Simulation summary

According to PBEsol+DMFT, VMnAl₂ (F4̄3m) (-1% uniaxial deformation along [110]) has a largest paramagnetic-state d-shell local moment at long times of 0.061 μ_B and an instantaneous d-shell moment (maximum over sites) of 1.938 μ_B.